Computed values

Task: estimate the r²SCAN ΔSCF on r²SCAN+rVV10 geometries result for a C atom (in C4H11HfO3; bonded to 3 H and C; one of 2 alike) of the adsorbed product of the step O-Hf(OEt)3* + H2O → O-Hf(OH)(OEt)2* + EtOH (earlier: Hf(OEt)4 monomer binds at O-H and loses OEt as EtOH) on OH-terminated α-cristobalite SiO2(101) bearing 4.9 single Si–OH groups per square nanometer (adsorbed at a surface density of 0.61 × 10¹⁴ per cm²) (remark: its lab check passed, but had no case like this; the product may have lower forms).
Answer: EB(C 1s) (adsorbate-free surface E_vac = 0, calibrated to one experimental line) 290.25 eV